DFT results

compound, space group, system, functional, theoretical energy band gap [eV]
Pt₂IBr₃, "P1, #1", -1% equibiaxial strain in (001), DFT-HSE06, 2.34